According to GGA-PBEsol, a V(Cu) (q = 0) center in LiCu₃MnSe₄ (space group P-43m) (relative to the pure elements, supercell of 36 atoms) has a formation energy of 0.67 eV.
At the PET-MAD-S 1.6 (machine-learned potential) level, a neutral Si vacancy in Mg2Pd3Si (space group R-3m) (24-atom cell, from the pure elements) shows a formation energy of 2.09 eV.